First-principles data

## SnAg2BaS3Se (space group P1), Cl substituting for Se, on 1 of 4 sublattice sites
r²SCAN results
substitution energy: 0.23 eV